Calculated properties

According to one-shot HSE06 on r2SCAN+rVV10 orbitals and geometries, a free-standing (111) slab of nonpolar orthorhombic (Pbcn) HfO2 with 4 cation layers (indices based on a 4.9 × 5.7 × 5.2 Å unit cell, bare surfaces) (remark: not checked against measurements; it may have no barrier to the lower form; only metastable) has a surface formation energy (mean of both faces) of 1.36 J/m^2 and a relative energy ΔE referenced to monoclinic P21/c bulk of 575.3 meV per cation.
At the one-shot HSE06 on r2SCAN+rVV10 orbitals and geometries level, a free-standing (112) film of 8 cation layers cut from tetragonal (P42/nmc) ZrO2 (indexed on a 3.6 × 3.6 × 5.2 Å cell, bare) (remark: not checked against measurements; it may have no barrier to the lower form; only metastable) shows a surface formation energy (mean of both faces) of 1.60 J/m^2 and a relative energy ΔE referenced to monoclinic P21/c bulk of 559.9 meV per cation.
At the r2SCAN on r2SCAN+rVV10 geometries level, an isolated slab with 6 metal-atom layers built from bulk P42/nmc Hf0.5Zr0.5O2 in the (001) orientation (indexed using lattice parameters 3.6, 3.6 and 5.2 Å, Hf planes alternating with Zr planes, 2 additional peroxidic O per 26 Å² on each of the two surfaces) (remark: not checked against measurements) shows a surface formation energy (mean of both faces, relative to the crystal and free O2 at 0 K) of 1.93 J/m^2, a total energy referenced to the bulk monoclinic (P21/c) crystal and isolated O2 molecules at T = 0 K of 629.0 meV per cation, a relative energy of the parent bulk polymorph, referenced to bulk monoclinic P21/c of 113.7 meV per cation, a reaction energy per O added to the bare film as a peroxide from O2 (negative if favourable) of 0.405 eV and an absolute vacuum-level difference between the two surfaces of 0.00 eV.